Compound  System  Theory  Remark  Result
amorphous SiO2 with 4.1 OH per nm²  reaction O-H* + Zr(NMe2)4 → O-Zr(NMe2)3* + HNMe2 (Zr(NMe2)4 = tetrakis(dimethylamido)zirconium) at a full inhibitor layer of bis(dimethylamino)dimethylsilane (bound by SiMe2(NMe2)2 + H* → SiC4H12N* + C2H7N; 2.1 per nm²), less one molecule per cell,, 1.45 nm² cell, gas at 10 Pa  transition-state theory on HSE06-D3(BJ)//r²SCAN+rVV10  not checked against measurements; an upper limit; one patch of a glass that a learned potential made; the reference layer relaxed to a lower form; the slab has a lower form; with estimated vibrations  log10 of the net rate per site in s⁻¹, ignoring competing reactions (150 °C) 4.2; log10 of the net rate per site in s⁻¹, ignoring competing reactions (250 °C) 4.1; log10 of the net rate per site in s⁻¹, ignoring competing reactions (350 °C) 4.1
a-Si3N4 surface at coverages of 4.3 nm⁻² for F and 4.3 nm⁻² for NH  reaction N-H* + MoCl5 → N-MoCl4* + HCl, 1.16 nm² cell, gas at 10 Pa  transition-state theory on optB88-vdW//r²SCAN+rVV10  r2SCAN+rVV10 missed its lab check on sticking probabilities; its edge-sharing tetrahedra may be unusually reactive; one patch of a glass that a learned potential made; the slab has a lower form  log10 of the net rate per site in s⁻¹, ignoring competing reactions (150 °C) 1.4; log10 of the net rate per site in s⁻¹, ignoring competing reactions (250 °C) 1.0; log10 of the net rate per site in s⁻¹, ignoring competing reactions (350 °C) 0.8; log10 of the net rate per site in s⁻¹, ignoring competing reactions (450 °C) 0.6
bare W(110)  reaction HfCl4 → HfCl3* + Cl* at a full inhibitor layer of butanoic acid (bound by nPrCOOH → C4H7O* + O* + ½ H2; 4.0 per nm²), 1.48 nm² cell, gas at 10 Pa  transition-state theory on rev-vdW-DF2//r²SCAN+rVV10  not checked against measurements; a lower path may exist; from a constrained structure, not a true saddle; the inhibitors move aside, over an unknown barrier; the product can fall back, so it assumes a further step that takes 1 s; the top may be a constrained point on the way into the layer; with estimated vibrations  log10 of the net rate per site in s⁻¹, ignoring competing reactions (150 °C) -7.0; log10 of the net rate per site in s⁻¹, ignoring competing reactions (250 °C) -8.3; log10 of the net rate per site in s⁻¹, ignoring competing reactions (350 °C) -9.2
bare Ru(0001)  reaction Ru(EtCp)(dmpd) → C14H19Ru* + H* (by C-H scission; Ru(EtCp)(dmpd) = (2,4-dimethylpentadienyl)(ethylcyclopentadienyl)ruthenium) at a full inhibitor layer of pyridine (bound by pyridine → pyridine*; 2.5 per nm²), less one molecule per cell,, 1.57 nm² cell, gas at 10 Pa  transition-state theory on optB88-vdW//r²SCAN+rVV10  not checked against measurements; an unconfirmed saddle; assumes that the H is carried off; with estimated vibrations  log10 of the net rate per site in s⁻¹, ignoring competing reactions (150 °C) 4.2; log10 of the net rate per site in s⁻¹, ignoring competing reactions (250 °C) 4.1; log10 of the net rate per site in s⁻¹, ignoring competing reactions (350 °C) 4.1
amorphous Al2O3 with 7.2 OH per nm²  reaction O-H* + Hf(NMe2)4 → O-Hf(NMe2)3* + HNMe2 (Hf(NMe2)4 = tetrakis(dimethylamido)hafnium) at a full inhibitor layer of butylphosphonic acid (bound by BuPO3H2 + OH* → PC4H10O3* + H2O; 5.4 per nm²), less one molecule per cell,, 1.11 nm² cell, gas at 10 Pa  transition-state theory on rev-vdW-DF2//r²SCAN+rVV10  not checked against measurements; from a constrained structure, not a true saddle; one patch of a glass that a learned potential made; the final products' energy is unknown; the reference layer relaxed to a lower form; the slab has a lower form; with estimated vibrations  log10 of the net rate per site in s⁻¹, ignoring competing reactions (150 °C) -70.9; log10 of the net rate per site in s⁻¹, ignoring competing reactions (250 °C) -58.4; log10 of the net rate per site in s⁻¹, ignoring competing reactions (350 °C) -49.9
amorphous HfO2 surface bearing 6.7 OH groups per nm²  reaction O-H* + Hf(NMe2)4 → O-Hf(NMe2)3* + HNMe2 (Hf(NMe2)4 = tetrakis(dimethylamido)hafnium) at a full inhibitor layer of iodoethane (bound by EtI → C2H5* + I*; 1.7 per nm²), less one molecule per cell,, 1.19 nm² cell, gas at 10 Pa  transition-state theory on HSE06-D3(BJ)//r²SCAN+rVV10  not checked against measurements; one patch of a glass that a learned potential made; other bonds change too; with estimated vibrations  log10 of the net rate per site in s⁻¹, ignoring competing reactions (150 °C) 4.1; log10 of the net rate per site in s⁻¹, ignoring competing reactions (250 °C) 4.1; log10 of the net rate per site in s⁻¹, ignoring competing reactions (350 °C) 3.7